Calculated properties

| compound | symmetry | system | method | remark | result | expt. |
|---|---|---|---|---|---|---|
| HfSeTe | P3m1 | sheet, 1 layer | PBE+D3(BJ) | - | work function Φ 4.75 eV | - |
| HfMoN2O2 | C2/m | (110) surface, 11.2 Å film | PBEsol | - | ionization potential (IP) 5.99 eV | - |
| GeSiO4 | Cmmm | (010) surface, 12.4 Å film | PBE | - | theoretical band gap 2.24 eV | - |
| platinum (Pt) | - | (111) facet, film 6.9 angstroms in thickness | PET-OMAD-S (machine-learned potential) | - | surface formation energy 1.63 J/m^2 | Pt (Fm-3m): mean surface energy = 2.28 J/m² (at the melting point) |
| WTi$_{2}$VO$_{8}$ | Cmm2, orthorhombic | neutral titanium monovacancy ($\mathrm{v_{Ti}}$) (site 1 of 2), calculated in a cell of 24 atoms | HSEsol | - | total magnetic moment per cell 2 Bohr magnetons; largest single-site spin moment (m$_{max}$) 1.379 Bohr magnetons | - |
| yttrium monochloride (YCl) | R-3m, rhombohedral | - | PET-OMat-S (machine-learned potential) | doubtful: it includes the strain energy of another functional's geometry | ΔE$_{f}$ -1.63 eV per atom | - |
| ordered PbGe$_{0.5}$Si$_{4.5}$C$_{6}$ | P3m1, trigonal | - | r²SCAN | doubtful: it includes the strain energy of another functional's geometry | energy relative to the composition-weighted average of PbSi$_{3}$C$_{4}$ and GeSi$_{3}$C$_{4}$ in their P-43m forms 7.146 meV per atom | - |
| Ga$_{2}$AlAsSb$_{2}$(11-20) surface | P3m1, trigonal | film 6.4 angstroms in thickness | PBEsol | - | ionization potential (IP) 4.87 eV | - |